{"formula": "rhombohedral WMgF6", "sg": "No. 148", "xc": "DFT-r2SCAN", "remark": "the magnetic order is undecided", "maximum local magnetic moment [Bohr magnetons]": 0.94, "μ_0M_s [T]": 0.22}
{"formula": "monoclinic PtNb2Te6", "sg": "No. 12", "xc": "optB86b-vdW", "E_f [eV per atom]": -0.39}
{"formula": "rhombohedral InRu4Zr3", "sg": "No. 166", "xc": "anisotropic Eliashberg theory in r2SCAN", "anisotropic Eliashberg Tc (r2SCAN, with any spin-orbit correction) [K]": 0.0}
{"formula": "SmCuIn2", "sg": "I4/mmm", "xc": "DFT-r2SCAN", "remark": "4f moments left out", "net magnetic moment μ [Bohr magnetons per atom]": 0.00}
{"formula": "monoclinic Sn2Mg2AsP3", "sg": "No. 5", "xc": "r2SCANh", "volume per atom [Å3/atom]": 25.5}
{"formula": "triclinic SnK2O2", "sg": "No. 2", "xc": "r2SCAN+rVV10", "calculated density [g/cm^3]": 3.59, "signed distance to the hull of all other phases (positive above) [meV atom⁻¹]": -7, "cohesive energy of the solid [eV per atom]": 3.78}
{"formula": "monoclinic In5TlS6", "sg": "No. 11", "xc": "r2SCAN's bands fitted to HSE06's (with spin-orbit coupling)", "Eg of the adopted band structure in HSE06 with spin-orbit interaction [eV]": 1.62}
{"formula": "magnesiochromite (magnesium chromite)", "xc": "r2SCAN+U", "calculated density [g/cm^3]": 4.39, "signed distance to the hull of all other phases (positive above) [meV atom⁻¹]": -54, "observed": "density = 4.4 g/cm³ (spinel)"}